DFT results

ordered Hf0.5Zr0.5O2 (space group Pc), Ta-for-Hf substitution neighboring an Al-for-Zr substitution (TaHf–AlZr), polar orthorhombic phase, Hf and Zr in alternate (001) planes, charge -1, spin 1/2, about C1 symmetry, nucleus: Hf with 7 O at 2.04 to 2.25 Å, 3.49 Å from the atom with the most spin / r2SCAN on HSE06 geometries / N↑ − N↓ in the atom's Voronoi cell 0.003 electrons
reaction Hf(N(CH3)2)3Cp(g) + SiH3N(CH3)2(g) → HfSi(s) + CH3NCH2(g) + 4 C2H4(g) + 3 HCN(g) + 4 H2(g) / r2SCAN+rVV10//rev-vdW-DF2 (remark: this method missed its lab check, putting depositions too far uphill) / electronic contribution to the reaction energy 10.54 eV / thermodynamic driving force as ΔG of reaction at 200 °C, each gas at 1 bar 2.52 eV / thermodynamic driving force as ΔG of reaction at 300 °C, each gas at 1 bar 1.09 eV / thermodynamic driving force as ΔG of reaction at 400 °C, each gas at 1 bar -0.34 eV
Pd adatom on Ag(111), unreacted with the surface / PBEsol (remark: the same calculation in r2SCAN+rVV10 missed its lab check) / adatom adsorption energy vs. free atom, sign chosen so that positive means bound 2.97 eV
amorphous InZnO_x (In/Zn = 5/1), O atom (bonded to 4 In; 2.30 Å from the defect) at an O vacancy (charge +2; the missing O was bonded to 3 In; nearest metals In at 2.3 Å, In at 2.5 Å, In at 3.0 Å, In at 3.6 Å and In at 3.7 Å) / HSE06 on r2SCAN geometries (remark: such values missed their lab check; a learned potential made the glass; includes a lasting rearrangement of the glass) / ¹⁷O quadrupole coupling constant (C_Q) 4.20 MHz
hexagonal TaN (space group P-62m), one Ar atom captured by the N monovacancy, 5 Ta and 4 N around the argon atom / r2SCAN (remark: not checked against measurements; the small cell strains the interstitial, raising its energy) / binding energy of interstitial argon to the vacancy excluding ZPE (positive for attraction) 2.14 eV / Eb of interstitial Ar to the vacancy (with ZPE, Eb > 0 for attraction) 2.16 eV
reaction Cu(hfac)(vtms)* → Cu(vtms)* + hfac* on Al/Cu-terminated η2-CuAl(001) (axes b < c < a), hfac: hexafluoroacetylacetonate, vtms: vinyltrimethylsilane, SiC5H12 / harmonic transition-state theory on r2SCAN+rVV10//rev-vdW-DF2 (remark: the same calculation in rev-vdW-DF2 missed its lab check on barriers; it probably has a faster way to split) / log10 of the rate constant of the forward reaction in s⁻¹ at 200 °C 7.6 / log10 of the rate constant of the forward reaction in s⁻¹ at 300 °C 8.4 / log10 of the rate constant of the forward reaction in s⁻¹ at 400 °C 9.1 / lg(k_rev/s⁻¹) at 300 °C, site-normalised, unit coverages 5.9 / log10 of the reactive sticking coefficient at 300 °C 0.0
Bi-doped GaN (P63mc, 1.39% of N sites substituted, 6.1×10²⁰ cm⁻³), periodic neutral impurities, r2SCAN lattice of the undoped host, spin-orbit coupling neglected / TASK on r2SCAN geometries (remark: not checked against measurements) / zone-folding-corrected conduction-band group velocity relative to the undoped band's, at the Fermi level that one electron per dopant would give 1 / spectral weight retained by the unfolded CB at the energy that one electron per dopant would fill it to 94 % / fraction of conduction-band weight on bismuth at the level one electron per dopant would fill to 0.6 % / pre-doping CB weight on the replaced atom at EF for 1 e⁻ per dopant 0.9 %
a-In–Ga–Zn–O with cation ratio In:Ga:Zn = 2:1:1, H atom (neighbours In at 1.79 Å (which has 5 O), In at 1.86 Å (4 O); nearest O at 2.42 and 2.47 Å) at an O vacancy holding two H (charge 0; as two H on metals; the missing O was bonded to 1 In, 2 Ga and 1 Zn; nearest metals Ga at 1.7 Å, Zn at 1.8 Å, In at 2.2 Å, Ga at 3.1 Å and In at 3.7 Å) / HSE06 on r2SCAN geometries (remark: such values missed their lab check, which had only other elements; a learned potential made the glass) / NQCC C_Q for ²H 0.078 MHz / ηQ 0.33
monoclinic Al7BN8 (space group Cm), Ru in an interstitial position (Ru_{i}), ordered phase of the alloy / HSE06 (remark: a lower state may be missing; the carriers may be the host's own; a charge may not be stable; this method missed its lab check) / lowest stable charge state -2 e
the reactant complex of the gas-phase ligand exchange InH2F + AlH3 → InH3 + AlH2F, singlet / r2SCAN-D4//ωB97X-D3(BJ) (remark: not checked against measurements) / ΔH_298 with respect to the isolated reactants -101.9 kJ/mol
reaction Co(Me-amd)2* → Co(CH3NC(CH2)NCH3)(Me-amd)* + H* on Si-terminated CoSi2(111) precovered with 2.7 N(CH3)2 per nm², 1.49 nm² cell, Me-amd: N,N'-dimethylacetamidinate / harmonic transition-state theory on rev-vdW-DF2 (remark: this method missed its lab check on clean surfaces' barriers; may be too fast, as any rise to the separated fragments isn't counted) / log₁₀ of the reaction probability per gas-surface collision at 300 °C, without blocking by the layer 0.0
pristine (111) facet of Rh, ordered monolayer of the alkyne C8H6 (R-C≡CH → RCC* + ½ H2, R = phenyl), surface density 4.02 molecules per nm², 2 in each cell / BEEF-vdW on rev-vdW-DF2 geometries (remark: this kind of calculation missed its lab check; such changes were mostly too negative) / work function change upon coating -1.29 eV
Si-O bond cleavage of the [SiF3-OAl(OH)3]⁻ cluster (model of Al silicate) by OH⁻ (aq), with 3 extra explicit water molecules and 1 M etchant, via an associative route / ωB97M-V/SMD//B3LYP-D4 (remark: this method missed its lab check; in ωB97M-V/SMD it lies below a neighboring minimum, so is no barrier from that side; continuum solvation is poor at so high a charge; includes the metal's uptake of water; the metal may hold too few waters; forms with a further bridge, which can be much lower, were left out) / G_rel of the 1st TS (forming Si–O bond, 25 °C, zero at separated reactants) 34.9 kJ/mol / Gibbs energy ΔG at 25 °C of transition state 2 (2 hydrogen transfers) referenced to infinitely separated reactants 36.1 kJ/mol / relative Gibbs energy of TS5 (H transfer, 25 °C, separated reactants = 0) 4.8 kJ/mol
amorphous InZnO_x (In/Zn = 1/2), Zn atom (bonded to 5 O; 2.81 Å from the defect) at interstitial H (charge -1; as H on metal; nearest metals In at 1.9 Å, In at 2.0 Å, Zn at 2.8 Å, In at 2.9 Å and Zn at 3.1 Å) / LAK on r2SCAN geometries (remark: such values missed their lab check; a learned potential made the glass; usually not the lowest form at this charge) / nuclear quadrupole coupling constant C_Q of ⁶⁷Zn 16.2 MHz
a-In–Ga–Zn–O with cation ratio In:Ga:Zn = 5:1:3, O atom (bonded to 3 In; 3.56 Å from the defect) at interstitial H (charge -1; as a hydroxyl; nearest metals Zn at 2.3 Å, Zn at 2.4 Å, In at 2.5 Å, Zn at 2.7 Å and Ga at 2.8 Å) / r2SCAN (remark: such values missed their lab check; a learned potential made the glass; the structure isn't a minimum in HSE06; it may ionize in a larger cell; metals trap two of the electrons, and in HSE06 such forms are almost never as stable as charge +1; includes a lasting rearrangement of the glass) / ¹⁷O quadrupole coupling constant (C_Q) 4.53 MHz / ηQ 0.28
surface dissociation step AlHF* + * → AlH* + F* on Al/Ru-terminated RuAl(110) / harmonic transition-state theory on optB88-vdW//rev-vdW-DF2 (remark: the same calculation in rev-vdW-DF2 missed its lab check on barriers) / log10 of the rate constant of the forward reaction in s⁻¹ at 200 °C -1.2 / log10 of the rate constant of the forward reaction in s⁻¹ at 300 °C 1.2 / log10 of the rate constant of the forward reaction in s⁻¹ at 400 °C 2.9 / lg(k_rev/s⁻¹) at 300 °C, site-normalised, unit coverages 12.8
second transition state in the aqueous cleavage of the Si-C bond of SiF3-CH2Si(OH)3 (a cluster model of SiC or SiCO) by F⁻, 3 further explicit waters, etchant at 1 mol/L, associative path; at this point: Si-F forms and 3 H transfers / B3LYP-D4/C-PCM / distance between the central Si and the leaving C 1.923 Å / unsigned wavenumber of the imaginary mode 186 1/cm / interatomic distance r(Si-F) for the developing bond 2.182 Å / forming bond–leaving group bond angle 87 degrees
cubic Y2O3 (space group Ia-3), F on O's site next to Zr on Y's site, charge 0, on the Y site with 6 O at 2.25 to 2.33 Å, atom: F with 3 Y at 2.25 to 2.38 Å and 2 O at 2.80 to 2.86 Å, part of the defect / r2SCAN / net Bader charge on F in the ground state -0.86 e
H-terminated Si0.5Ge0.5(100)-(2×1) (one H per dimer atom), F atom (in F5W; bonded to W; one of 5 alike) of the adsorbed product of the step Si-H* + WF6 → Si-WF5* + HF, surface concentration Γ = 0.82 nm⁻² / r2SCAN ΔSCF on r2SCAN+rVV10 geometries (remark: not checked against measurements; one random arrangement of the alloy; the product may have lower forms; less sure, as electrons probably drifted into a level that the hole pulls down) / ΔBE(F 1s) vs. F bonded to W in WF6(g) -3.69 eV / final-state relaxation contribution to the F 1s chemical shift from fluorine bonded to tungsten in the free WF6 molecule -2.45 eV
reaction HCOOH* → HCO* + OH* on Ru(0001) precovered with 1.3 dmpd per nm², 1.59 nm² cell, dmpd: 2,4-dimethylpentadienyl / harmonic transition-state theory on RPBE//rev-vdW-DF2 (remark: any barrier to entering the layer is left out) / log₁₀ of the reaction probability per gas-surface collision at 300 °C, without blocking by the layer -8.9
4H polytype of SiC (P6₃mc) with titanium substituted for 2.78% of its silicon atoms (1.3×10²¹ dopants per cm³), periodic supercell, dopant charge state q = 0, k site next to 4 C, undoped r2SCAN cell parameters, site point group 3m, SOC not included / HSE06 on r2SCAN geometries (remark: not checked against measurements; another form is close in energy, and other methods may prefer it) / mean energy of the third-lowest Ti d level in the conduction band (above the valence band edge) 4.36 eV / bottom of the third-lowest Ti d level in the conduction band (above the valence band edge) 4.36 eV / top of the third-lowest Ti d level in the conduction band (above the valence band edge) 4.36 eV / filling of the third-lowest Ti d level in the conduction band 0.0 % / share on Ti of the third-lowest Ti d level in the conduction band 34 %
breaking of the silicon-silicon bond in Si(OH)3-SiH2F (a molecular model of silicon) by the F⁻ ion in water, with 3 extra explicit water molecules and 1 M etchant, via an associative route / ωB97M-V/C-PCM//B3LYP-D4 (remark: this method missed its lab check) / largest free energy barrier at 25 °C measured from the reactants or any preceding minimum 37.5 kJ/mol / log₁₀(k_TST/s⁻¹) per bond (25 °C, [etchant] = 1 M) 6.2
hydrogenated amorphous silicon carbide (a-SiC:H, 42 at.% H, Si40C44H60 cell), reaction Si-CH3 + HBr → Si-Br + CH4 of one molecule with one Si-CH3 bond, at one 1.89 Å bond picked as typical, with the attacked Si bonded to 3 C and 1 Si, and the leaving C to 3 H and 1 Si at angles of 107°, 107° and 119° to the bond / transition-state theory on r2SCAN+rVV10 (remark: not checked against measurements; the glass is a bond-switching model; the highest of 2 saddles; rough, as the saddle's unstable mode wasn't resolved; no tunnelling or back reaction) / log10 of the pre-exponential factor in s⁻¹ at 25 °C, including the zero-point contribution 9.9 / decadic logarithm of the rate coefficient in s⁻¹ for a molecule in the site neighbouring the bond at 400 °C -3.7 / common logarithm of the rate per bond in s⁻¹ at sorption equilibrium with 1 bar of gas at 400 °C -6.6 / log10 of the pre-exponential factor in s⁻¹ at 400 °C, including the zero-point contribution 10.9 / decadic logarithm of the rate coefficient in s⁻¹ for a molecule in the site neighbouring the bond at 900 °C 2.7 / common logarithm of the rate per bond in s⁻¹ at sorption equilibrium with 1 bar of gas at 900 °C -1.6
amorphous GaZnO_x (Ga/Zn = 2/1), O atom (neighbours Ga at 1.83 Å (which has 3 O), Zn at 1.90 Å (4 O), Zn at 1.97 Å (4 O); 1.8 Å from the defect) at an O vacancy with one H 3.5 Å away (charge -1; as H on metal; the missing O was bonded to 2 Ga and 1 Zn; the metals nearest to the vacant site are Ga at 1.3 Å, Ga at 1.8 Å, Zn at 2.1 Å, Ga at 3.2 Å and Ga at 3.5 Å) / r2SCAN (remark: such values missed their lab check; a learned potential made the glass; metals trap two of the electrons) / ¹⁷O quadrupole coupling constant (C_Q) 3.84 MHz / ηQ 0.24
lone vanadium atom on a free-standing one-layer 1T-PtS2 membrane with one missing S atom in the top face, adsorbed state for incidence from below / r2SCAN+rVV10 / Bader charge of V 1.25 e / Hirshfeld atomic spin moment, V 2.65 μB / net spin moment 3 μB / shortest V-S distance 2.30 Å / shortest V-Pt distance 2.64 Å
orthorhombic TiSi2 (space group Cmcm), Co-for-Si substitution (CoSi), lowest-energy inequivalent site / r2SCAN (remark: not checked against measurements) / heat of solution of cobalt (references: bulk Co and bulk Si) 0.03 eV
hexagonal NbN (space group P-6m2), Cr-for-Nb substitution (CrNb) / optB86b-vdW on r2SCAN geometries (remark: not checked against measurements) / heat of solution of chromium (references: bulk Cr and bulk Nb) 1.87 eV
substitutional N on the O site near the interface of Al2SiO5 on GaN(0001), z = 0.8 Å into the a-Al2SiO5 from interface 1, GaN Ga face (0001) against amorphous Al2SiO5, coordinated by 2 Al and 1 Ga / HSE06 (remark: one site in one model; not converged with the cell's size; this method missed its lab check) / +2/0 trap level above the GaN valence band edge 1.26 eV / thermodynamic transition level (+2/0), energy below the conduction band edge of GaN 1.95 eV / thermodynamic transition level ε(+2/0) relative to the valence band maximum of amorphous Al2SiO5 2.05 eV / conduction band minimum of amorphous Al2SiO5 minus the (+2/0) charge transition level 3.66 eV
orthorhombic ZrSi2 (space group Cmcm), Ti in an interstitial position (Ti_{i}) / PBEsol on r2SCAN geometries (remark: not checked against measurements) / solution energy of Ti relative to bulk Ti 1.78 eV
wet-etch step in which H3PO4 in water breaks the Sc-N bond of the ScN cluster model ScF2(H2O)-NHSc(OH)2(H2O), pathway with the entering group first bound to the metal, at 1 M etchant with 3 more explicit waters / PBE0-D3(BJ)/SMD//B3LYP-D4 (remark: this method missed its lab check; the change with temperature is unreliable; the metal has fewer neighbors than in many solids, so may react far more easily than its film; the metal may hold too few waters; ωB97M-V's barriers on metals are below measured ones; forms with a further bridge, which can be much lower, were left out) / log₁₀(k_TST/s⁻¹) per bond (80 °C, [etchant] = 1 M) 4.5 / log₁₀(k_TST/s⁻¹) per bond (160 °C, [etchant] = 1 M) 6.1
surface step Mo(CO)5* → Mo(CO)4* + CO* on molybdenum/silicon-terminated tetragonal MoSi2(110) / harmonic transition-state theory on RPBE//rev-vdW-DF2 (remark: a pose with a barely broken bond is lower; the barrier may be far too high, as the path may not begin at the reactant's lowest pose; no saddle, as the path falls straight to the products) / log10 of the rate constant of the forward reaction in s⁻¹ at 200 °C 13.0 / log10 of the rate constant of the forward reaction in s⁻¹ at 300 °C 13.1 / log10 of the rate constant of the forward reaction in s⁻¹ at 400 °C 13.1
In on P's site near the interface of Al2O3 on In-terminated InP(001), 7.8 Å into the InP from interface 2, the lower cation-terminated (001) face of InP against Al2O3, at a site bonded to 4 In / r2SCAN (remark: one site in one model; includes a wider rearrangement of the stack; the same calculation in HSE06 missed its lab check) / disproportionation energy U_eff for 2 D^q → D^(q+1) + D^(q−1), q = +2 0.37 eV